Within ωB97M-V/SMD//B3LYP-D4 with no outer waters, the aqueous species Ru(NH3)2(H2O)4²⁺ (singlet with an octahedral ligand arrangement) is found to have a lowest Wiberg bond order from Ru to ammonia of 0.43, a highest Wiberg bond order from Ru to ammonia of 0.44, a smallest Ru–O(water) Wiberg bond index (WBI) of 0.24 and a largest Ru–water Wiberg bond order of 0.29.